Calculations on the 99Ru nuclear gamma resonance (NGR) spectrum of V2Mo3Ru in I41/amd, no. 141 with r²SCAN yield an isomer shift against Ru metal (Ru) of 0.11 mm/s, a quadrupole coupling (Ru) of 0.23 mm/s, a field gradient Vzz (Ru) of 3.00 ×10²¹ V/m² and a field gradient's asymmetry (Ru) of 0.00. With r²SCAN, we obtain for the 99Ru nuclear gamma resonance (NGR) spectrum of TaNb14Ru in P4/mmm, no. 123 an isomer shift against Ru metal (Ru) of 0.04 mm/s, a quadrupole coupling (Ru) of 0.02 mm/s, a field gradient Vzz (Ru) of 0.29 ×10²¹ V/m² and a field gradient's asymmetry (Ru) of 0.00. Calculations on the 99Ru Mössbauer spectrum of La5RuTe2 in Pbam with r2SCAN+rVV10 yield an isomer shift against Ru metal (Ru) of 0.28 mm/s, a quadrupole coupling (Ru) of 1.22 mm/s, a field gradient Vzz (Ru) of 15.8 ×10²¹ V/m² and a field gradient's asymmetry (Ru) of 0.14. Calculations on the 99Ru nuclear gamma resonance (NGR) spectrum of Y7RuS5 in Cmc21, no. 36 with r²SCAN yield an isomer shift against Ru metal (Ru) of 0.06 mm/s, a quadrupole coupling (Ru) of -0.96 mm/s, a field gradient Vzz (Ru) of -12.4 ×10²¹ V/m² and a field gradient's asymmetry (Ru) of 0.14. Calculations on the 99Ru nuclear gamma resonance (NGR) spectrum of Na3Sc3RuO8 in R-3m, no. 166 with r²SCAN yield an isomer shift against Ru metal (Ru) of -0.30 mm/s, a quadrupole coupling (Ru) of 1.34 mm/s, a field gradient Vzz (Ru) of 17.3 ×10²¹ V/m² and a field gradient's asymmetry (Ru) of 0.85. With r²SCAN, we obtain for the 99Ru Mössbauer spectrum of LaRuPdGe2 in I-4m2 an isomer shift against Ru metal (Ru) of -0.51 mm/s, a quadrupole coupling (Ru) of -0.41 mm/s, a field gradient Vzz (Ru) of -5.36 ×10²¹ V/m² and a field gradient's asymmetry (Ru) of 0.00. Calculations on the 99Ru nuclear gamma resonance (NGR) spectrum of NaAgRuBr6 in P-31c, no. 163 with r2SCAN+rVV10 yield an isomer shift against Ru metal (Ru) of -0.53 mm/s, a quadrupole coupling (Ru) of 1.39 mm/s, a field gradient Vzz (Ru) of 18.0 ×10²¹ V/m² and a field gradient's asymmetry (Ru) of 0.08. With r²SCAN, we obtain for the 99Ru Mössbauer spectrum of HfZrRu2 in P4/mmm an isomer shift against Ru metal (Ru) of -0.07 mm/s, a quadrupole coupling (Ru) of 0.07 mm/s, a field gradient Vzz (Ru) of 0.87 ×10²¹ V/m² and a field gradient's asymmetry (Ru) of 0.84. With r²SCAN, we obtain for the 99Ru nuclear gamma resonance (NGR) spectrum of KRuAsO6 in P312, no. 149 an isomer shift against Ru metal (Ru) of 0.29 mm/s, a quadrupole coupling (Ru) of -3.02 mm/s, a field gradient Vzz (Ru) of -39.0 ×10²¹ V/m² and a field gradient's asymmetry (Ru) of 0.00. Calculations on the 99Ru nuclear gamma resonance (NGR) spectrum of RuBrF3 in Cmmm, no. 65 with r2SCAN+rVV10 yield an isomer shift against Ru metal (Ru) of -0.32 mm/s, a quadrupole coupling (Ru) of 0.22 mm/s, a field gradient Vzz (Ru) of 2.84 ×10²¹ V/m² and a field gradient's asymmetry (Ru) of 0.32. With r2SCAN+rVV10, we obtain for the 99Ru Mössbauer spectrum of BaMgRuP in P4/nmm an isomer shift against Ru metal (Ru) of -0.38 mm/s, a quadrupole coupling (Ru) of 0.35 mm/s, a field gradient Vzz (Ru) of 4.57 ×10²¹ V/m² and a field gradient's asymmetry (Ru) of 0.00. Calculations on the 99Ru nuclear gamma resonance (NGR) spectrum of KCuRuF6 in C2, no. 5 with r²SCAN yield an isomer shift against Ru metal (Ru) of -0.69 mm/s, a quadrupole coupling (Ru) of -1.49 mm/s, a field gradient Vzz (Ru) of -19.3 ×10²¹ V/m² and a field gradient's asymmetry (Ru) of 0.10. With r²SCAN, we obtain for the 99Ru nuclear gamma resonance (NGR) spectrum of VRu2P in Cmcm, no. 63 an isomer shift against Ru metal (Ru) of -0.28 mm/s, a quadrupole coupling (Ru) of 0.36 mm/s, a field gradient Vzz (Ru) of 4.69 ×10²¹ V/m² and a field gradient's asymmetry (Ru) of 0.45. Calculations on the 99Ru nuclear gamma resonance (NGR) spectrum of CoRuSe4 in P21/c, no. 14 with r²SCAN yield an isomer shift against Ru metal (Ru) of -0.54 mm/s, a quadrupole coupling (Ru) of -0.32 mm/s, a field gradient Vzz (Ru) of -4.07 ×10²¹ V/m² and a field gradient's asymmetry (Ru) of 0.57. Calculations on the 99Ru nuclear gamma resonance (NGR) spectrum of CoRuP in F-43m, no. 216 with r²SCAN yield an isomer shift against Ru metal (Ru) of -0.31 mm/s, a quadrupole coupling (Ru) of -0.09 mm/s, a field gradient Vzz (Ru) of -1.13 ×10²¹ V/m² and a field gradient's asymmetry (Ru) of 0.03. Calculations on the 99Ru nuclear gamma resonance (NGR) spectrum of MgHfRuIr in F-43m, no. 216 with r²SCAN yield an isomer shift against Ru metal (Ru) of -0.33 mm/s and a quadrupole coupling (Ru) of 0.00 mm/s. Calculations on the 99Ru nuclear gamma resonance (NGR) spectrum of Nb15Ru in Pm-3m, no. 221 with r²SCAN yield an isomer shift against Ru metal (Ru) of 0.04 mm/s and a quadrupole coupling (Ru) of 0.00 mm/s. Calculations on the 99Ru nuclear gamma resonance (NGR) spectrum of SrRuIrSn2 in P4/nmm, no. 129 with r²SCAN yield an isomer shift against Ru metal (Ru) of -0.58 mm/s, a quadrupole coupling (Ru) of 0.44 mm/s, a field gradient Vzz (Ru) of 5.67 ×10²¹ V/m² and a field gradient's asymmetry (Ru) of 0.00. With r²SCAN, we obtain for the 99Ru Mössbauer spectrum of SnRuTe in P21/c an isomer shift against Ru metal (Ru) of -0.62 mm/s, a quadrupole coupling (Ru) of 0.98 mm/s, a field gradient Vzz (Ru) of 12.6 ×10²¹ V/m² and a field gradient's asymmetry (Ru) of 0.92. With r²SCAN, we obtain for the 99Ru Mössbauer spectrum of BaFeRuO6 in P312 an isomer shift against Ru metal (Ru) of 0.39 mm/s, a quadrupole coupling (Ru) of -1.09 mm/s, a field gradient Vzz (Ru) of -14.1 ×10²¹ V/m² and a field gradient's asymmetry (Ru) of 0.00. Calculations on the 99Ru nuclear gamma resonance (NGR) spectrum of Ru3Se8 in R-3, no. 148 with r²SCAN yield an isomer shift against Ru metal (Ru) of -0.52 mm/s. Calculations on the 99Ru nuclear gamma resonance (NGR) spectrum of RuIr5B4 in C2/m, no. 12 with r²SCAN yield an isomer shift against Ru metal (Ru) of -0.35 mm/s, a quadrupole coupling (Ru) of 0.25 mm/s, a field gradient Vzz (Ru) of 3.17 ×10²¹ V/m² and a field gradient's asymmetry (Ru) of 0.48. With r²SCAN, we obtain for the 99Ru Mössbauer spectrum of TaFeRuPt in Pmmm an isomer shift against Ru metal (Ru) of -0.15 mm/s, a quadrupole coupling (Ru) of -0.35 mm/s, a field gradient Vzz (Ru) of -4.47 ×10²¹ V/m² and a field gradient's asymmetry (Ru) of 0.94. Calculations on the 99Ru nuclear gamma resonance (NGR) spectrum of ScHfFeRu in F-43m, no. 216 with r²SCAN yield an isomer shift against Ru metal (Ru) of 0.07 mm/s, a quadrupole coupling (Ru) of -0.02 mm/s, a field gradient Vzz (Ru) of -0.27 ×10²¹ V/m² and a field gradient's asymmetry (Ru) of 0.00. Calculations on the 99Ru nuclear gamma resonance (NGR) spectrum of Ba4FeRuO8 in Cmmm, no. 65 with r²SCAN yield an isomer shift against Ru metal (Ru) of 0.00 mm/s, a quadrupole coupling (Ru) of -0.11 mm/s, a field gradient Vzz (Ru) of -1.46 ×10²¹ V/m² and a field gradient's asymmetry (Ru) of 0.30. Calculations on the 99Ru nuclear gamma resonance (NGR) spectrum of CaRuSi in P4/nmm, no. 129 with r²SCAN yield an isomer shift against Ru metal (Ru) of -0.33 mm/s, a quadrupole coupling (Ru) of 0.77 mm/s, a field gradient Vzz (Ru) of 9.90 ×10²¹ V/m² and a field gradient's asymmetry (Ru) of 0.00. With r²SCAN, we obtain for the 99Ru nuclear gamma resonance (NGR) spectrum of Nb2CrRu in Fm-3m, no. 225 an isomer shift against Ru metal (Ru) of 0.20 mm/s and a quadrupole coupling (Ru) of 0.00 mm/s. With r²SCAN, we obtain for the 99Ru Mössbauer spectrum of Ru2FeSn in Fm-3m an isomer shift against Ru metal (Ru) of -0.58 mm/s and a quadrupole coupling (Ru) of 0.00 mm/s. Calculations on the 99Ru nuclear gamma resonance (NGR) spectrum of La3Ru2Cu4 in C2/m, no. 12 with r²SCAN yield an isomer shift against Ru metal (Ru) of 0.09 mm/s, a quadrupole coupling (Ru) of 0.27 mm/s, a field gradient Vzz (Ru) of 3.53 ×10²¹ V/m² and a field gradient's asymmetry (Ru) of 0.24. With r²SCAN, we obtain for the 99Ru nuclear gamma resonance (NGR) spectrum of TbRu2CP in Cmcm, no. 63 an isomer shift against Ru metal (Ru) of -0.26 mm/s, a quadrupole coupling (Ru) of 0.39 mm/s, a field gradient Vzz (Ru) of 5.09 ×10²¹ V/m² and a field gradient's asymmetry (Ru) of 0.87. With r²SCAN, we obtain for the 99Ru nuclear gamma resonance (NGR) spectrum of CaAg2RuF8 in P2/m, no. 10 an isomer shift against Ru metal (Ru) of -0.39 mm/s, a quadrupole coupling (Ru) of 1.28 mm/s, a field gradient Vzz (Ru) of 16.5 ×10²¹ V/m² and a field gradient's asymmetry (Ru) of 0.20. With r²SCAN, we obtain for the 99Ru Mössbauer spectrum of Nb2RuPd in P4/mmm an isomer shift against Ru metal (Ru) of 0.02 mm/s, a quadrupole coupling (Ru) of 0.17 mm/s, a field gradient Vzz (Ru) of 2.18 ×10²¹ V/m² and a field gradient's asymmetry (Ru) of 0.00.